Calculated properties

Cl6 Cr1 Cs2 [P6_3mc]
functional: r2SCAN+U+rVV10
Curie point temperature: 9.3 K
mean-field critical temperature: 12 K
Θ_CW: 12 K
magnon bandwidth W: 4.4 meV
spin-wave stiffness coefficient: 25 meV Å²
micromagnetic exchange stiffness: 0.08 pJ/m